We ran rev-vdW-DF2 on SrCp2 adsorbed on bare Cu(111) (coverage 1.14 per nm², intact) and found that its shortest adsorbate–surface Sr–Cu distance is 3.15 Å.